Simulation summary

Crystal & System & Functional & Remark & Adsorption energy (negative if bound) [eV] \\
\hline
(3-aminopropyl)triethoxysilane adsorbed on amorphous SiO2 with 4.1 F per nm² & coverage 0.69 per nm², intact & ωB97M-V//r2SCAN+rVV10 & not checked against measurements; one small patch, and a learned potential made the glass; the surface is metastable, as it has a lower form & -1.35 \\